[r²SCAN+rVV10] W (110), bare, reaction Mo(NMe2)4 → C8H23MoN4* + H* (by C-H scission; Mo(NMe2)4 = tetrakis(dimethylamido)molybdenum) at a full inhibitor layer of butanethiol (bound by BuSH → C4H9* + S* + ½ H2; 2.7 per nm²), less one molecule per cell,, 1.48 nm² cell (remark: an unconfirmed saddle): Bader charge of the reacting W atom at the transition state = 0.24 e, Bader charge of the reacting C atom at the transition state = 0.15 e, Bader charge of the reacting H atom at the transition state = -0.17 e